When the (Sn(Si)–Nᵢ) defect complex in c-elemental silicon (charge 0, Cs symmetry, local vibrational mode: the 2nd highest of 3) is calculated with RPBE at r2SCAN's lattice, the harmonic frequency calculated in the 64-atom host supercell with one k-point is 753 cm-1.